## W3Ge2Si4 [C2/m], (100) facet, 11.9 Å film
RPBE results
work function: 4.46 eV

## CdTe [P3m1], neutral Cd vacancy (VCd), 36-atom cell
DFT-PBEsol results
remark: doubtful
net spin moment of the cell: 0.452 μB
largest spin moment on one atom: 0.037 μB